{"compound": "TiSi₂C₃", "space_group": "#156", "system": "-1% uniaxial strain parallel to [0001]", "method": "evGW0@r2SCAN", "computed bandgap [eV]": 1.8}
{"compound": "Zn2SiO4", "space_group": "I-42d", "method": "DD-RSH-CAM+SOC", "computed bandgap [eV]": 6.9, "observed": "Zn2SiO4 (willemite, R-3): band gap = 5.4 eV"}